DFT results

[PBEsol] ScMn6Sn6 (P6/mmm), substitutional In impurity at the Sn site (site 3 of 3), on 1 of 18 sublattice sites (remark: doubtful: the average over energy may be far from the value at the Fermi level itself, and can even change the other way): density of states N(E) averaged over approximately E_F ± 0.4 eV = 0.618 states/eV per atom, DOS spin polarization near E_F = -8.70 %
[HSE06] VMo2CrN4(11-20) slab (P-6m2), thickness t = 6.9 Å (remark: doubtful: it includes the strain energy of another functional's geometry): E_surf = 2.82 J/m^2
[r²SCAN] HfW3C4(010) slab (C2/m), thickness t = 7.8 Å: calculated E_g = 0.00 eV
[SOGGA] CrN (I4/m), (101) surface, 8.5 Å film: density of states N(E) averaged over approximately E_F ± 0.2 eV = 0.538 states/eV per atom, DOS spin polarization near E_F = 10.57 %, highest spin moment of any atom = 2.088 Bohr magnetons
[HSE06] SnSi5C4Ge2 (Pmm2), neutral vacant Si site (site 5 of 5), 48-atom host supercell, chemical potentials taken from the elemental phases (remark: doubtful: it includes the strain energy of another functional's geometry): formation energy = -1.31 eV
[rVV10] SiSe (Cmc21), sheet, 1-layer: hole conductivity effective mass (directional harmonic mean) = 1.099 m_e
[HSE06+D3(BJ)] TaSn3S8 (P-3m1), neutral vacant Sn site (site 2 of 2), 36-atom host supercell, chemical potentials taken from the elemental phases (remark: doubtful: it includes the strain energy of another functional's geometry): formation energy = 8.06 eV
[HSE06] Sc6AlN7 (C2/m), neutral vacant N site (site 4 of 4), supercell of 42 atoms: calculated largest E_g near the Fermi energy = 0.869 eV, calculated HOMO-LUMO energy gap ΔE_HL = 0.000 eV
[AM05] Sr4Zn2SbP3 (Cm) (remark: doubtful: it includes the strain energy of another functional's geometry): E_f = -0.93 eV/atom
[HSE06] diamond (C), substitutional Ga atom, on 1 of 54 sublattice sites (remark: doubtful): net μ_spin per cell = 0.250 Bohr magnetons, highest spin moment of any atom = 0.049 Bohr magnetons
[HSE06] AlSnO3 (P-31m): calculated E_g = 3.54 eV
[HSE06] B20 NiSi (P213), Co substituting for Si, 1 in 16 (remark: doubtful: it includes the strain energy of another functional's geometry): substitutional energy = -0.70 eV